In1 Li6 N3 (Cc) / G0W0 with spin-orbit coupling / calculated electronic band gap: 2.96 eV
N10 Sc2 Zr7 (P6<sub>3</sub>/mmc), (0001) face / DFT (r2SCAN) / WF: 6.47 eV
Br4 P2 Si1 Zn3 (P-4m2) / r2SCAN+rVV10 / volume: 24.3 Å³ per atom
Fe1 Mn1 O6 Sr3 (Cmcm) / r2SCAN+U / maximum local magnetic moment: 3.74 μ_B / magnetization: 0.00 T / FM stabilisation energy against the most favourable competing order: -31 meV per magnetic atom
Ca2 O8 Si3 (P2<sub>1</sub>/c), (100) face / DFT (r2SCAN) / surface energy γ: 0.84 J m⁻²
B2 O6 Sr1 Th1 (Pmn2<sub>1</sub>), (010) face, against: GaN / DFT (r2SCAN) (remark: about 2.1 eV more on a face of like energy) / VBM depth below vacuum (semi-local functional): 3.46 eV / electron affinity (semilocal DFT): -1.71 eV
barium disilicate (Cmce) / hybrid DFT (HSE06) / calculated electronic band gap: 5.90 eV
W3Ru2SiC (Fd-3m) / DFT (r2SCAN) / volume: 13.0 Å³ per atom